ωB97X-D3(BJ) predicts that gaseous IrClBr2⁺ (quartet, cation of: dibromochloroiridium) (remark: a ground state's spin is unsure) has a zero-point energy of 0.084 eV.

rev-vdW-DF2 gives cyclo[CCHCHCHCH] adsorbate on the Al-terminated (100) surface of RuAl (remark: this method missed its lab check) an E_form using CH4 gas and H2 gas as references of 5.32 eV.

scalar-relativistic Hartree-Fock predicts that an isolated system of one neutral silicon atom and one neutral osmium atom (lowest-energy electronic solution found, vs. two non-interacting atoms) (remark: not checked against measurements; lacks spin-orbit coupling, which matters here) has an interaction potential at an internuclear distance of 0.9 Å of 191.2 eV, an interaction potential at an internuclear distance of 1 Å of 120.5 eV, an interaction potential at an internuclear distance of 1.1 Å of 76.54 eV, an interaction potential at an internuclear distance of 1.2 Å of 49.19 eV, an interaction potential at an internuclear distance of 1.3 Å of 31.55 eV and an interaction potential at an internuclear distance of 1.4 Å of 19.66 eV.

CCSD(T)//ωB97X-D3(BJ) gives the gas-phase dissociative ionization e⁻ + GaMe(OH2) → GaMe⁺ + H2O + 2 e⁻ (remark: not checked against measurements) a minimum energy thermochemically required for the reaction at 0 K of 8.07 eV.

ωB97M-V//ωB97X-D3(BJ) predicts that the gas-phase dissociative ionization e⁻ + Se(SiMe3)Cl → SeCl + SiMe3⁺ + 2 e⁻ (remark: not checked against measurements) has a minimum energy thermochemically required for the reaction at 0 K of 9.46 eV.

HSE06-D3(BJ)//r2SCAN+rVV10 gives Hf(NO3)4 adsorbed on a full inhibitor layer of acetic acid (bound by AcOH + OH* → C2H3O2* + H2O; 3.4 per nm²) on amorphous SiO2 surface with an OH density of 4.1 nm⁻² (in-plane cell area 1.45 nm²) (remark: not checked against measurements; one patch of a glass that a learned potential made; the slab has a lower form) an energy change on adsorption of the intact molecule (negative if bound) of -1.32 eV.

scalar-relativistic ωB97M-V predicts that an isolated system of one neutral phosphorus atom and one neutral rhenium atom (energies in the center-of-mass system, collision at zero impact parameter, lowest state found) (remark: not checked against measurements) has a turning-point distance for a collision energy of 1000 eV of 0.574 Å and a turning-point distance for a collision energy of 3000 eV of 0.4043 Å.

HSE06 on r2SCAN+rVV10 geometries predicts that a substrate-free ZrO2 film 8 cation layers thick, cut parallel to the (110) plane of the monoclinic P21/c crystal (biaxial strain ε = +3%, bare surfaces) (remark: not checked against measurements; the k-mesh can miss a band edge) has an E_vac − E_CBM(bulk) averaged over both faces of 1.46 eV.

harmonic transition-state theory on optB88-vdW//rev-vdW-DF2 predicts that the reaction Ru(CH2CHCHCH2)(PhEt)* + O* → Ru(CH2CHCHCH)(PhEt)* + OH* on Ru(10-15) (PhEt: ethylbenzene) (remark: the same calculation in rev-vdW-DF2 missed its lab check on barriers; a lower path, on which other bonds change too, may exist; a much lower path may exist; further bonds break past the saddle) has a log10 of the forward rate constant in s⁻¹ at 200 °C, per site at unit coverages of -9.9, a log10 of the forward rate constant in s⁻¹ at 300 °C, per site at unit coverages of -6.0, a log10 of the forward rate constant in s⁻¹ at 400 °C, per site at unit coverages of -3.3 and a log10 of the reverse rate constant in s⁻¹ at 300 °C, per site at unit coverages of -14.4.

RPBE gives atomic H adsorbed on bare TiN(111), ending in Ti (surface coverage 1.08 /nm²) (remark: the slab's magnetism is unchecked) a shortest adsorbate–surface H–Ti distance of 2.00 Å.

scalar-relativistic PBE0 predicts that an isolated system of one neutral silicon atom and one neutral indium atom (lowest electronic state found, classical scattering, repulsive part of the potential, vs. center-of-mass energy) (remark: not checked against measurements) has a transport cross-section σtr at E = 100 eV of 3.83 Å², a transport cross-section σtr at E = 300 eV of 2.34 Å², a transport cross-section σtr at E = 1000 eV of 1.21 Å² and a transport cross-section σtr at E = 3000 eV of 0.575 Å².

r2SCAN-D4//ωB97X-D3(BJ) gives the gas-phase dissociative ionization e⁻ + Cr(CO)3 → Cr(CO)2⁺ + CO + 2 e⁻ (remark: not checked against measurements; a ground state's spin is unsure) a minimum energy thermochemically required for the reaction at 0 K of 7.62 eV.